According to r2SCAN on r2SCAN+rVV10 geometries, a freestanding ZrO<sub>2</sub> membrane with (110) faces and 8 cation layers, derived from the polar oIII polymorph (Pca2_1) (polar along c, each face carrying 2 H<sub>2</sub>O per 37 Å² surface cell) (remark: the same calculation in r2SCAN+rVV10 missed its lab check) has a surface energy (mean of both faces, relative to the crystal and free H2O at 0 K) of 0.07 J m⁻² and a mean H<sub>2</sub>O uptake energy per molecule, relative to the adsorbate-free film (negative if downhill) of -1.832 eV. At the LDA on r2SCAN+rVV10 geometries level, a slab model of the monoclinic HfO<sub>2</sub> (001) surface (P21/c, free-standing, 6 cation layers) (each surface carrying 1 added HCl per 26 Å²) (remark: not checked against measurements) shows a surface energy (mean of both faces, relative to the crystal and free HCl at 0 K) of 0.53 J m⁻², an E − E<sub>ref</sub> (ref.: bulk monoclinic P21/c with isolated HCl at 0 K) of 145.9 meV per cation and a mean HCl uptake energy per molecule, relative to the adsorbate-free film (negative if downhill) of -2.396 eV. At the LDA on r2SCAN+rVV10 geometries level, a freestanding Hf<sub>0.5</sub>Zr<sub>0.5</sub>O<sub>2</sub> membrane with (100) faces and 6 cation layers, derived from the polar oIII polymorph (Pca2_1) (bare slab strained biaxially to -3%, with c as the polar axis and Hf planes alternating with Zr planes) (remark: not checked against measurements) shows a surface energy (mean of both faces, relative to the equally strained crystal) of 1.89 J m⁻², a relative energy (unstrained monoclinic P21/c bulk taken as zero) of 549.7 meV per cation, a total energy of the uncleaved crystal at matching strain relative to that of undeformed monoclinic bulk (space group P21/c) of 77.3 meV per cation and an E<sub>vac</sub> at the face with positive polarisation charge referenced to E<sub>vac</sub> at the face with negative polarisation charge of -0.15 eV.